Simulation summary

Crystal, Space group, Case, Functional, Remark, Result
epsilon-dititanium nitride, P42/mnm, -, PBEsol + Boltzmann transport, the same calculation in r2SCAN missed its lab check, phonon-limited resistivity at 373 K (along a) 42.4 μΩ cm; phonon-limited resistivity at 373 K (along c) 16.2 μΩ cm; phonon-limited resistivity at 373 K (averaged over directions) 27.5 μΩ cm
D022 niobium trialuminide, -, D0_22 structure, r2SCAN with spin–orbit coupling + Boltzmann transport, the same calculation in r2SCAN missed its lab check, phonon-limited resistivity at 373 K (along a) 33.7 μΩ cm; phonon-limited resistivity at 373 K (along c) 28.2 μΩ cm; phonon-limited resistivity at 373 K (averaged over directions) 31.6 μΩ cm
SrNi3Ge2, P63/mmc, -, PBEsol + Boltzmann transport, the same calculation in r2SCAN missed its lab check, phonon-limited resistivity at 373 K (along a) 12.4 μΩ cm; phonon-limited resistivity at 373 K (along c) 226 μΩ cm; phonon-limited resistivity at 373 K (averaged over directions) 18.1 μΩ cm
D022 TaNi3, I4/mmm, -, r2SCAN with spin–orbit coupling + Boltzmann transport, the same calculation in r2SCAN missed its lab check, phonon-limited resistivity at 373 K (along a) 11.4 μΩ cm; phonon-limited resistivity at 373 K (along c) 15.4 μΩ cm; phonon-limited resistivity at 373 K (averaged over directions) 12.5 μΩ cm
NiB (nickel monoboride), Cmcm, -, PBEsol + Boltzmann transport, the same calculation in r2SCAN missed its lab check, phonon-limited resistivity at 373 K (along a) 16.7 μΩ cm; phonon-limited resistivity at 373 K (along b) 13.2 μΩ cm; phonon-limited resistivity at 373 K (along c) 11.1 μΩ cm; phonon-limited resistivity at 373 K (averaged over directions) 13.3 μΩ cm
ScOs2, P63/mmc, -, PBEsol + Boltzmann transport, the same calculation in r2SCAN missed its lab check; the mean free path is too short for Boltzmann transport to be reliable, phonon-limited resistivity at 373 K (along a) 112 μΩ cm; phonon-limited resistivity at 373 K (along c) 39.8 μΩ cm; phonon-limited resistivity at 373 K (averaged over directions) 69.8 μΩ cm
LuOs2Si2, I4/mmm, -, r2SCAN with spin–orbit coupling + Boltzmann transport, the same calculation in r2SCAN missed its lab check, phonon-limited resistivity at 373 K (along a) 35.1 μΩ cm; phonon-limited resistivity at 373 K (along c) 28.6 μΩ cm; phonon-limited resistivity at 373 K (averaged over directions) 32.7 μΩ cm
ScGe2 (scandium digermanide), Cmcm, -, RPBE + Boltzmann transport, the same calculation in r2SCAN missed its lab check, phonon-limited resistivity at 373 K (along a) 27.0 μΩ cm; phonon-limited resistivity at 373 K (along b) 37.7 μΩ cm; phonon-limited resistivity at 373 K (along c) 18.1 μΩ cm; phonon-limited resistivity at 373 K (averaged over directions) 25.2 μΩ cm
SrPd5, P6/mmm, -, r2SCAN with spin–orbit coupling + Boltzmann transport, the same calculation in r2SCAN missed its lab check, phonon-limited resistivity at 373 K (along a) 30.4 μΩ cm; phonon-limited resistivity at 373 K (along c) 22.7 μΩ cm; phonon-limited resistivity at 373 K (averaged over directions) 27.3 μΩ cm
LaOs2Si2, I4/mmm, -, r2SCAN + Boltzmann transport, this method missed its lab check, phonon-limited resistivity at 373 K (along a) 35.0 μΩ cm; phonon-limited resistivity at 373 K (along c) 14.7 μΩ cm; phonon-limited resistivity at 373 K (averaged over directions) 24.0 μΩ cm
niobium tin carbide MAX phase, -, -, RPBE + Boltzmann transport, the same calculation in r2SCAN missed its lab check, phonon-limited resistivity at 373 K (along a) 18.0 μΩ cm; phonon-limited resistivity at 373 K (along c) 38.7 μΩ cm; phonon-limited resistivity at 373 K (averaged over directions) 21.9 μΩ cm
AlB2, P6/mmm, -, RPBE + Boltzmann transport, the same calculation in r2SCAN missed its lab check, phonon-limited resistivity at 373 K (along a) 5.98 μΩ cm; phonon-limited resistivity at 373 K (along c) 5.20 μΩ cm; phonon-limited resistivity at 373 K (averaged over directions) 5.69 μΩ cm
CaZn2Al2, I4/mmm, -, RPBE + Boltzmann transport, the same calculation in r2SCAN missed its lab check, phonon-limited resistivity at 373 K (along a) 11.3 μΩ cm; phonon-limited resistivity at 373 K (along c) 15.7 μΩ cm; phonon-limited resistivity at 373 K (averaged over directions) 12.5 μΩ cm
L10 CuAu, -, -, RPBE + Boltzmann transport, the same calculation in r2SCAN missed its lab check; the lattice has imaginary phonons at 295 K in one or more functionals, phonon-limited resistivity at 373 K (along a) 4.19 μΩ cm; phonon-limited resistivity at 373 K (along c) 4.54 μΩ cm; phonon-limited resistivity at 373 K (averaged over directions) 4.30 μΩ cm
L10 PtZn, -, -, PBEsol + Boltzmann transport, the same calculation in r2SCAN missed its lab check, phonon-limited resistivity at 373 K (along a) 4.49 μΩ cm; phonon-limited resistivity at 373 K (along c) 2.98 μΩ cm; phonon-limited resistivity at 373 K (averaged over directions) 3.84 μΩ cm
YAu2, I4/mmm, -, r2SCAN + Boltzmann transport, this method missed its lab check, phonon-limited resistivity at 373 K (along a) 15.4 μΩ cm; phonon-limited resistivity at 373 K (along c) 11.4 μΩ cm; phonon-limited resistivity at 373 K (averaged over directions) 13.8 μΩ cm
CrB-type HfAl, Cmcm, -, r2SCAN with spin–orbit coupling + Boltzmann transport, the same calculation in r2SCAN missed its lab check, phonon-limited resistivity at 373 K (along a) 18.8 μΩ cm; phonon-limited resistivity at 373 K (along b) 53.7 μΩ cm; phonon-limited resistivity at 373 K (along c) 46.5 μΩ cm; phonon-limited resistivity at 373 K (averaged over directions) 32.2 μΩ cm